Simulation summary

monoclinic C8H12MgN2O8 in P21/c by r2SCAN+rVV10 => modulus of rigidity 18.8 GPa, modulus of elasticity in tension 47.8 GPa, transverse contraction ratio 0.27, density ρ 1.92 g/cm³, bulk modulus 29.4 GPa, universal anisotropy index (5G_V/GR + KV/KR − 6) 3.2
BeSe in P4/nmm by r2SCAN+rVV10 => n(Se 4p) per atom summed over filled states 4.3, selenium 4p band centre (filled states only, valence band top at zero) -2.58 eV